Q: What does optB88-vdW//r2SCAN+rVV10 give for bis(ethylcyclopentadienyl)ruthenium adsorbed on a full inhibitor layer of methanesulfonic acid (bound by MeSO3H → CH3SO3* + ½ H2; 5.7 per nm²), less one molecule per cell, on Ru(0001) (clean surface) (lateral cell area: 1.57 nm²) (remark: not checked against measurements)?
A: The molecular adsorption energy (negative if bound) is -1.01 eV.

Q: What does DFT-LDA give for TiO2:Si (rutile, 4 Si_Ti in 8 f.u.) (space group Cm, single quasi-random configuration, relaxed stress-free cell, referred to ideal rutile axes with a ≤ b) (remark: not checked against measurements)?
A: The lattice constant a is 4.368 Å, the lattice constant b is 4.368 Å, the lattice constant c is 2.803 Å, the volume per formula unit is 26.74 Å³ and the largest deviation of a cell angle from 90° is 0.3 degrees.

Q: What does r2SCAN+rVV10//rev-vdW-DF2 give for the sublimation VOF3(s) → VOF3(g) (layered structure, space group P21/c, 4 formula units per primitive cell) (remark: the same calculation in rev-vdW-DF2 missed its lab check on differences between like compounds; the volume may be wrong, to judge by measurements)?
A: The static sublimation energy (no vibrations) is 74.9 kJ/mol and the sublimation enthalpy at 298 K is 70.5 kJ/mol.

Q: What does r2SCAN+rVV10 give for initially clean RuAl(110) after adsorption of 16.0 O atoms per nm² (lateral cell area of 1.00 nm²) (remark: a rebuilt layer, which a real surface needn't reach; from a provisional projection; r2SCAN+rVV10's magnetism here may be an artefact)?
A: The mean ICOHP of the intact back bonds to Al before the modification (surface Ru bonded to 2 O of the added atoms) is -2.00 eV and the mean ICOHP of the intact back bonds to Al after the modification (surface Ru bonded to 2 O of the added atoms) is -1.05 eV.

Q: What does r2SCAN + T-matrix and Boltzmann transport give for substitutional boron on the silicon site (BSi) in 3C-SiC (defect charge -1, concentration 1e20 cm⁻³, carrier-phonon scattering not included) (remark: this method missed its lab check on dopants that give free carriers; the defect's scattering is probably a little low)?
A: The reduction of the lattice thermal conductivity at 300 K is 17 % and the added thermal resistivity at 300 K is 0.42 m K/kW.

Task: estimate the RPBE//rev-vdW-DF2 result for RhCl(PF3)2* + Si* → Rh(PF3)2* + SiCl* over Rh(111) at an Si precoverage of 10.2 per nm² (simulation cell of 1.57 nm² in the surface plane) (remark: an adsorbed state may be short-lived; it may split as it lands; the surface itself rearranges; the barrier may be too low, as DFT didn't follow the whole path).
Answer: activation barrier from the separately adsorbed reactants 0.54 eV

Q: What does r2SCAN+rVV10 give for the 8-formula-unit anatase TiO2 cell containing 1 Ca_Ti and 1 oxygen vacancy (V_O) (stress-free Cm phase, most stable arrangement tested, ideal anatase frame with a ≤ b) (remark: not checked against measurements; the anatase cell is probably only metastable)?
A: The lattice constant a is 3.757 Å, the lattice constant b is 3.806 Å, the lattice constant c is 10.103 Å, the volume per formula unit is 36.12 Å³ and the largest deviation of a cell angle from 90° is 0.4 degrees.

Q: What does dielectric-dependent range-separated hybrid r2SCAN give for V_Mo–H_ad complex, free-standing 2H-MoTe2 monolayer?
A: The most stable charge with Fermi level in mid gap is 0.00 e, the highest stable charge is 1 e and the lowest stable charge is -1 e.